Computed values

According to DFT (PBEsol), SrMg5Zn2 (space group Immm) has a density of states within about 0.4 eV of the Fermi level of 0.477 states/eV per atom. According to HSE06 hybrid DFT, neutral interstitial carbon in GeIrTi (space group P-6m2, #187) (36-atom simulation cell) has a density of states within about 0.4 eV of the Fermi level of 0.430 states/eV per atom. At the HSE12 level, a bismuth atom occupying a platinum lattice site in L12 InPt$_{3}$ (space group Pm-3m, #221) (8.33% Bi substitution) shows a density of states within about 0.4 eV of the Fermi level of 0.212 states/eV per atom. According to r2SCAN meta-GGA, a sodium atom occupying a calcium lattice site (5-fold site) in Au$_{2}$Ca$_{4}$Ge (space group R-3m, #166) (25% Na substitution) (remark: doubtful: the average over energy may be far from the value at the Fermi level itself, and can even change the other way) has a density of states within about 0.4 eV of the Fermi level of 0.337 states/eV per atom. According to HISS, a neutral calcium antisite on the gallium site (site 2 of 3) in Ca$_{2}$Cu$_{3}$Ga$_{4}$Zn (space group P-4m2, #115) (30-atom simulation cell) has a density of states within about 0.4 eV of the Fermi level of 0.319 states/eV per atom. At the vdW-DF-cx+SOC level, Ba$_{2}$FeO$_{6}$Sr (space group I4/m, #87) shows a density of states within about 0.4 eV of the Fermi level of 0.524 states/eV per atom, a largest spin moment on one atom of 2.266 μB and a largest orbital moment on one atom, in size of 0.005 μB. At the HSE06 hybrid DFT level, a phosphorus atom occupying a nitrogen lattice site (site 4 of 4) in CN$_{4}$VW$_{4}$ (space group P3m1, #156) (substituted fraction x = 1/16) shows a density of states within about 0.4 eV of the Fermi level of 0.284 states/eV per atom. At the AM05 level, a palladium atom occupying a platinum lattice site in Cu3Au-type Cu$_{3}$Pt (substituted fraction x = 1/8) shows a density of states within about 0.4 eV of the Fermi level of 0.476 states/eV per atom.